* TiCr2Ga6 in C222, on the lattice of TiCr2Si6: WC density of states within about 0.2 eV of the Fermi level 0.719 states/eV per atom
* Au1 Bi1 H4 in Cmmm, at a pressure of 3 GPa: rev-vdW-DF2 density of states within about 0.2 eV of the Fermi level 0.244 states/eV per atom
* Ag1 In1 Sn2 in P-6m2: DFT-r2SCAN (remark: doubtful) density of states within about 0.2 eV of the Fermi level 0.413 states/eV per atom
* Re1 Se4 W1 in P-6m2: DFT (LDA) density of states within about 0.2 eV of the Fermi level 0.581 states/eV per atom, largest spin moment on one atom 0.000 μB
* Ir1 O1 Te1 in P3m1: DFT (LDA) density of states within about 0.2 eV of the Fermi level 1.075 states/eV per atom, mean Fermi velocity 2.266 10⁵ m/s
* fluorite-type IrO2: DFT (LDA) density of states within about 0.2 eV of the Fermi level 0.477 states/eV per atom, mean Fermi velocity 4.559 10⁵ m/s
* alpha-MoSi2 in I4/mmm, +1.5% biaxial strain in the (110) plane, other dimensions held: PBEsol+SOC density of states within about 0.2 eV of the Fermi level 0.097 states/eV per atom
* Cr2 Mo1 N3 in Immm: DFT (LDA) density of states within about 0.2 eV of the Fermi level 0.627 states/eV per atom, spin polarisation near the Fermi level 23.96 %, largest spin moment on one atom 1.764 μB